Calculations on a Si dangling bond (backed by two Si and one Ge) with added F near the interface of nitrided SiO2 on Si0.75Ge0.25(110) strained to Si (d_int = 1.0 Å (in Si₀.₇₅Ge₀.₂₅, from interface #2)) with HISS (remark: one site in one model; shallow levels aren't counted; a lower structure may be missing) yield a stable charge across the gap of Si0.75Ge0.25 of 0.00 e.